Q: What does r2SCAN+rVV10 give for a rearranged surface-fluorinated rutile TiO$_2$(110) slab (terminal F_t and bridging F_br) with HF adsorbed at an areal density of 0.9 nm⁻² (1.15 nm² cell) (remark: sensitive to the slab's thickness)?
A: The HOMO level of the slab's upper half relative to vacuum is -9.09 eV and the lowest unoccupied eigenvalue of the upper half of the slab, aligned to the vacuum level is -6.16 eV.

Task: estimate the DFT-r2SCAN result for an Au dopant on an Al site (Au$_{\mathrm{Al}}$) in wurtzite AlN (in its lowest form at each charge) (remark: not checked against measurements).
Answer: lowest diagonal component of the elastic dipole tensor in its principal axes, for charge state -2 and a Fermi level at the valence band edge (positive if it swells the crystal) 4.6 eV, intermediate principal value of the elastic dipole tensor (positive = expansive) for charge state -2, Fermi level at the VBM 21.6 eV and P$_1$ in the -2 charge state for E$_F$ = E$_v$ (elastic dipole principal values ordered P$_1$ ≥ P$_2$ ≥ P$_3$, positive for dilatation of the crystal) 21.6 eV

Task: estimate the rev-vdW-DF2//r2SCAN+rVV10 result for the reaction [C8H17S]* + Ru(EtCp)2 → EtCp* + [C8H17S]Ru(EtCp) (Ru(EtCp)2 = bis(ethylcyclopentadienyl)ruthenium) at a full inhibitor layer of 1-octanethiol (bound by OctSH → C8H17S* + ½ H2; 6.1 per nm²), less one molecule per cell, on bare Cu(111) (1.48 nm² cell) (remark: not checked against measurements; a higher saddle may lie on the way; an inhibitor lifts off the surface, over an unknown barrier; from a constrained structure, not a true saddle; includes a rearrangement of the surface; the top may be a constrained point on the way into the layer).
Answer: ΔE$_{TS}$ (vs. separated reactants) 2.31 eV

Task: estimate the r2SCAN-D4//ωB97X-D3(BJ) result for the gas-phase dissociative electron attachment e⁻ + Rh(NMe2)3 → Rh(NMe2)2 + NMe2⁻ (remark: not checked against measurements).
Answer: 0 K thermochemical threshold energy 2.15 eV